Calculations on a two-dimensional (2D) nanosheet of BiSbTe3 with PBE yield an electron affinity (EA) of 4.43 eV.

With r2SCAN, we obtain for Co7Ni (space group Pmm2) (-1.5% biaxial strain in the (001) plane) a magnetic moment per atom of 1.61 μB per atom.